Simulation summary

Q: What does PBEsol give for GaAuY (C2/m)?
A: The formation energy is -0.86 eV per atom.